PBEsol predicts that the band of the C-C stretch of CH2 bonded to C and Si (mixed with the C-C stretch of CH3 bonded to C; rock of CH3 bonded to C; one mode per cell) at the reacting site after the step O-H* + Si(nPr)Cl3 → O-Si(nPr)Cl2* + HCl on α-cristobalite SiO2(101) with 4.9 single silanols per nm² (1.6 nm² cell) (remark: not checked against measurements; the product may have lower forms; rough, from few k-points) has an in-plane IR intensity per cell (x + y) of 2.5 km/mol.
rev-vdW-DF2 gives the band of the rock of NH2 bonded to Si (the higher in wavenumber of 2 such; 4 modes per cell) at the reacting site after the step N-MoF5* + N2H4 → N-MoF4(NHNH2)* + HF (earlier: MoF6 binds at N-H and loses F as HF; one surface proton had also moved) on β-Si3N4(0001) with 6.0 NH2 and 6.0 NH per nm² (1.5 nm² cell) (remark: not checked against measurements; the product may have lower forms) an IR intensity per cell with the field normal to the surface of 29 km/mol.
PBEsol predicts that the band of the antisymmetric deformation of CH3 bonded to Mo and Si (the higher in wavenumber of 2 such; 2 modes per cell) at the reacting site after the step SiHMe3 → SiMe3* + H* on pristine Mo(110) slab (simulation cell of 1.1 nm²) (remark: not checked against measurements; the product may have lower forms) has an IR intensity per cell with the field normal to the surface of 0.2 km/mol.
r2SCAN+rVV10 predicts that the band of the C-C stretch of CH3 bonded to C (mixed with the N-C stretch of CH3 bonded to N; the 2nd highest in wavenumber of 3 such; 2 modes per cell) at the reacting site after the step Hf(NEtMe)4 → Hf(NEtMe)3* + NEtMe* on p(2×2) buckled-dimer reconstruction of clean Ge(100) (simulation cell of 1.3 nm²) (remark: not checked against measurements; the product may have lower forms) has an IR intensity per cell with the field normal to the surface of 30 km/mol.